DFT results

a single Os adatom on monolayer MoS2 / rev-vdW-DF2 (remark: the same calculation in r2SCAN+rVV10 missed its lab check on metal adatoms) / adsorption energy relative to the free atom (negative = bound) -3.126 eV